compound  space group  functional  remark  result
Co2PdNi  P-6m2  PET-OMat-S (machine-learned potential)  -  G_VRH 77.68 GPa; E_Hill 204.2 GPa; C11 305.0 GPa; C12 140.0 GPa; C13 109.5 GPa; C33 323.3 GPa
orthorhombic AgCu3O4  Fmmm, no. 69  SevenNet-0 (machine-learned potential)  -  G_VRH 18.07 GPa; E_Hill 51.77 GPa; ω_max(Γ) of the simulation cell 451.3 cm^-1; mixing energy relative to AgO and CuO in the P42/mmc structure -4.672 meV/atom; Poisson's ratio from the Hill-averaged bulk and shear moduli 0.433; vL (polycrystal) 4.950 km/s
tetragonal AlFe3Si2  P4/mmm, no. 123  MACE-MPA-0 (machine-learned potential)  -  G_VRH 142.2 GPa; E_Hill 363.1 GPa; C11 446.8 GPa; C12 180.2 GPa; C13 190.9 GPa; C33 417.2 GPa
monoclinic Al9Ag2Cu4  C2, no. 5  PET-OMAD-S (machine-learned potential)  -  G_VRH 38.33 GPa; E_Hill 102.0 GPa; ω_max(Γ) of the simulation cell 321.3 cm^-1; mixing energy relative to Ag2Al3 and Cu2Al3 in the Immm structure 14.93 meV/atom; Poisson's ratio from the Hill-averaged bulk and shear moduli 0.331; vL (polycrystal) 5.301 km/s
SrCl4  P-1  MACE-MPA-0 (machine-learned potential)  -  G_VRH 6.59 GPa; E_Hill 17.20 GPa; Poisson's ratio from the Hill-averaged bulk and shear moduli 0.306; vL (polycrystal) 3.200 km/s; transverse elastic wave velocity in the polycrystal 1.692 km/s; Debye temperature from elastic constants 175.3 K
trigonal TaZr2C2N  P3m1, no. 156  SevenNet-0 (machine-learned potential)  -  G_VRH 118.8 GPa; E_Hill 309.9 GPa; C11 406.6 GPa; C12 174.3 GPa; C13 199.4 GPa; C33 409.6 GPa
trigonal VTi3C2P2  P3m1, no. 156  PET-MAD-S 1.6 (machine-learned potential)  -  G_VRH 136.0 GPa; E_Hill 328.5 GPa; C11 320.0 GPa; C12 102.7 GPa; C13 117.7 GPa; C33 378.6 GPa
cubic AlCuCoTa  F-43m, no. 216  MACE-MPA-0 (machine-learned potential)  -  G_VRH 57.56 GPa; E_Hill 158.5 GPa; C11 248.8 GPa; C12 196.7 GPa; C44 97.07 GPa; Poisson's ratio from the Hill-averaged bulk and shear moduli 0.377
orthorhombic Ga5SbAs2Se3  Pmm2, no. 25  PBEsol  -  G_VRH 24.02 GPa; E_Hill 61.01 GPa; ω_max(Γ) of the simulation cell 269.9 cm^-1; mixing energy relative to Ga5As3Se3 and Ga5Sb3Se3 in the Pmm2 structure 8.276 meV/atom; Poisson's ratio from the Hill-averaged bulk and shear moduli 0.270; vL (polycrystal) 3.825 km/s
Nb3W3Ga2  R32  SevenNet-l3i5 (machine-learned potential)  -  G_VRH 66.03 GPa; E_Hill 178.4 GPa; ω_max(Γ) of the simulation cell 239.5 cm^-1; mixing energy relative to W3Ga and Nb3Ga in the Pm-3n structure -89.89 meV/atom; Poisson's ratio from the Hill-averaged bulk and shear moduli 0.351; vL (polycrystal) 4.869 km/s
RbLiHgF6  P312  PET-MAD-S 1.6 (machine-learned potential)  -  G_VRH 9.63 GPa; E_Hill 25.82 GPa; C11 40.98 GPa; C12 22.97 GPa; C13 18.46 GPa; C33 41.43 GPa
Cs5H4Br  C2/m  PBEsol  -  G_VRH 6.39 GPa; E_Hill 15.65 GPa; Poisson's ratio from the Hill-averaged bulk and shear moduli 0.225; vL (polycrystal) 2.227 km/s; transverse elastic wave velocity in the polycrystal 1.327 km/s
orthorhombic Ag3Cu5Ti  Imm2, no. 44  PET-OMat-S (machine-learned potential)  -  G_VRH 26.36 GPa; E_Hill 73.39 GPa; ω_max(Γ) of the simulation cell 236.5 cm^-1; Poisson's ratio from the Hill-averaged bulk and shear moduli 0.392; vL (polycrystal) 4.104 km/s; transverse elastic wave velocity in the polycrystal 1.731 km/s
orthorhombic Ag2MgGeS4  Pmn21, no. 31  PBEsol  -  G_VRH 16.77 GPa; E_Hill 46.10 GPa; Poisson's ratio from the Hill-averaged bulk and shear moduli 0.375
monoclinic Sn2Ni4Sr4SiGe5  Cm, no. 8  SevenNet-0 (machine-learned potential)  -  G_VRH 18.79 GPa; E_Hill 51.53 GPa; ω_max(Γ) of the simulation cell 294.4 cm^-1; mixing energy relative to Sr2Ni2SnSi3 and Sr2Ni2SnGe3 in the Cm structure 8.103 meV/atom; Poisson's ratio from the Hill-averaged bulk and shear moduli 0.371; vL (polycrystal) 3.930 km/s
orthorhombic Li2SiS3  Cmc21, no. 36  r2SCAN  -  G_VRH 18.73 GPa; E_Hill 48.51 GPa; Poisson's ratio from the Hill-averaged bulk and shear moduli 0.295; vL (polycrystal) 5.761 km/s; transverse elastic wave velocity in the polycrystal 3.106 km/s; Debye temperature from elastic constants 382.3 K
W2S3Se  P2/m  GFN1-xTB (tight binding)  doubtful: it relaxed to a cell whose proportions differ from the given one's by over 8%  G_VRH 37.34 GPa; E_Hill 92.99 GPa; Poisson's ratio from the Hill-averaged bulk and shear moduli 0.245
cubic AlPbO3  Pm-3m, no. 221  MACE-MPA-0 (machine-learned potential)  -  G_VRH 64.04 GPa; E_Hill 165.8 GPa; C11 198.2 GPa; C12 102.6 GPa; C44 77.91 GPa; Poisson's ratio from the Hill-averaged bulk and shear moduli 0.294
triclinic Sn6Pb4Cd2Te10SeS  P1, no. 1  PET-MAD-S 1.6 (machine-learned potential)  -  G_VRH 14.01 GPa; E_Hill 35.94 GPa; ω_max(Γ) of the simulation cell 196.0 cm^-1; mixing energy relative to CdPb2Sn3Te5Se and CdPb2Sn3Te5S in the Cm structure -0.729 meV/atom; Poisson's ratio from the Hill-averaged bulk and shear moduli 0.283; vL (polycrystal) 2.620 km/s
V2ZnHg3Ga2  Fmmm  PET-OMat-S (machine-learned potential)  -  G_VRH 31.17 GPa; E_Hill 83.60 GPa; ω_max(Γ) of the simulation cell 200.2 cm^-1; mixing energy relative to VZn2Ga and VHg2Ga in the P4/mmm structure 30.11 meV/atom; Poisson's ratio from the Hill-averaged bulk and shear moduli 0.341; vL (polycrystal) 3.454 km/s
orthorhombic AuPdNiTa  F222, no. 22  SevenNet-0 (machine-learned potential)  doubtful: it relaxed to a cell whose proportions differ from the given one's by over 8%  G_VRH 40.41 GPa; E_Hill 113.8 GPa; mixing energy relative to TaPd2Au and TaNi2Au in the I4/mmm structure 35.33 meV/atom; Poisson's ratio from the Hill-averaged bulk and shear moduli 0.408; vL (polycrystal) 4.189 km/s; transverse elastic wave velocity in the polycrystal 1.651 km/s
monoclinic Bi3Ga2AlCd3Te3  Cm, no. 8  r2SCAN  -  G_VRH 19.32 GPa; E_Hill 50.11 GPa; mixing energy relative to CdAlBiTe and CdGaBiTe in the R3m structure 1.316 meV/atom; Poisson's ratio from the Hill-averaged bulk and shear moduli 0.297; vL (polycrystal) 3.275 km/s; transverse elastic wave velocity in the polycrystal 1.761 km/s
Cd4ZnS5  R3m  Stillinger-Weber (force field)  -  G_VRH 40.96 GPa; E_Hill 102.5 GPa; C11 127.9 GPa; C12 40.40 GPa; C13 37.62 GPa; C33 130.3 GPa
orthorhombic MoScMgO4  Imma, no. 74  PET-OMat-S (machine-learned potential)  doubtful: it relaxed to a cell whose proportions differ from the given one's by over 8%  G_VRH 52.29 GPa; E_Hill 139.6 GPa; Poisson's ratio from the Hill-averaged bulk and shear moduli 0.335
monoclinic Be2Ge2PSbAs2  C2, no. 5  MACE-MPA-0+D3(BJ) (machine-learned potential)  -  G_VRH 37.86 GPa; E_Hill 97.99 GPa; ω_max(Γ) of the simulation cell 568.8 cm^-1; mixing energy relative to Be2Ge2PAs3 and Be2Ge2PSb3 in the C2 structure 4.159 meV/atom; Poisson's ratio from the Hill-averaged bulk and shear moduli 0.294; vL (polycrystal) 5.178 km/s
KNaTl2Cl8  I-4  PET-OMAD-S (machine-learned potential)  -  G_VRH 3.82 GPa; E_Hill 10.54 GPa; ω_max(Γ) of the simulation cell 273.1 cm^-1; mixing energy relative to KTlCl4 and NaTlCl4 in the I41/a structure 5.173 meV/atom; Poisson's ratio from the Hill-averaged bulk and shear moduli 0.379; vL (polycrystal) 2.299 km/s
orthorhombic AgNa2Cl3  Fmmm, no. 69  MACE-MPA-0 (machine-learned potential)  -  G_VRH 11.84 GPa; E_Hill 30.85 GPa; Poisson's ratio from the Hill-averaged bulk and shear moduli 0.303; vL (polycrystal) 3.646 km/s; transverse elastic wave velocity in the polycrystal 1.937 km/s; Debye temperature from elastic constants 227.2 K
monoclinic Ag8Au3  C2/m, no. 12  EAM (force field)  -  G_VRH 34.25 GPa; E_Hill 93.48 GPa; Poisson's ratio from the Hill-averaged bulk and shear moduli 0.364; vL (polycrystal) 3.508 km/s; transverse elastic wave velocity in the polycrystal 1.620 km/s; Debye temperature from elastic constants 212.1 K
monoclinic GaAlNa4F10  C2/m, no. 12  SevenNet-0+D3(BJ) (machine-learned potential)  -  G_VRH 25.21 GPa; E_Hill 64.82 GPa; ω_max(Γ) of the simulation cell 593.1 cm^-1; mixing energy relative to Na2AlF5 and Na2GaF5 in the Immm structure 0.316 meV/atom; Poisson's ratio from the Hill-averaged bulk and shear moduli 0.286; vL (polycrystal) 5.232 km/s
tetragonal AgCsO  I4/mmm, no. 139  PBEsol  -  G_VRH 9.01 GPa; E_Hill 24.07 GPa; C11 40.58 GPa; C12 17.12 GPa; C13 14.71 GPa; C33 46.47 GPa
monoclinic ZnAgAu6Ba2  C2/m, no. 12  MACE-MPA-0 (machine-learned potential)  doubtful  G_VRH 8.47 GPa; E_Hill 24.05 GPa; C11 80.17 GPa; C12 42.90 GPa; C13 39.20 GPa; C33 57.10 GPa
tetragonal HfGeO4  P4/nbm, no. 125  PBEsol  -  G_VRH 79.54 GPa; E_Hill 215.4 GPa; ω_max(Γ) of the simulation cell 793.3 cm^-1; median optical transition energy E_med 9.120 eV; Poisson's ratio from the Hill-averaged bulk and shear moduli 0.354; vL (polycrystal) 6.370 km/s